First-principles data

Within one-shot HSE06 on r2SCAN+rVV10 orbitals and geometries, a freestanding Hf0.5Zr0.5O2 membrane with (112) faces and 8 cation layers, derived from the tetragonal P42/nmc polymorph (clean film at a biaxial strain of +1.5%, Hf planes alternating with Zr planes, indexed to a 3.6 × 3.6 × 5.2 Å bulk cell) (remark: not checked against measurements; it may have no barrier to the lower form; only metastable) is found to have a surface energy γ (mean of both faces, relative to the equally strained crystal) of 1.58 J/m^2 and an energy relative to the unstrained bulk monoclinic (P21/c) phase of 603.9 meV per cation.

Within r2SCAN+rVV10, a free-standing (010) film of 2 cation layers cut from non-polar orthorhombic (Pbcn) HfO2 (indexed on a 4.9 × 5.7 × 5.2 Å cell, bare) (remark: not checked against measurements) is found to have a surface energy γ (mean of both faces) of 1.68 J/m^2, an energy difference E − Em (m: bulk monoclinic P21/c phase) of 1453.2 meV per cation, a bulk energy of the parent phase with respect to monoclinic P21/c bulk of 120.4 meV per cation and an unsigned vacuum potential jump ΔV_vac between opposite faces of 0.00 eV.

an unsupported 8-cation-layer (101) slab cleaved from ferroelectric o-ZrO2 (Pca21) (c-axis polarization, per 37 Å² cell: 1 extra F⁻ on the positive side, 1 F in place of O on the negative side) was studied in r2SCAN+rVV10 (remark: not checked against measurements), where its surface energy γ (mean of both faces, relative to the crystal and free HF and H2O at 0 K) equals 1.22 J/m^2, its formation energy relative to bulk monoclinic P21/c and gas-phase HF and H2O at 0 K equals 386.3 meV per cation, its bulk energy of the parent phase with respect to monoclinic P21/c bulk equals 34.8 meV per cation, its per-pair energy of placing charges on the bare film's surfaces by reaction with HF and elimination of H2O (negative means energetically favourable) equals -4.296 eV, its vacuum level of the positively polarized surface relative to the negatively polarized surface equals -0.67 eV and its ionisation potential shift relative to the clean slab (measured from the bulk valence band maximum, averaged over the two faces) equals 0.44 eV.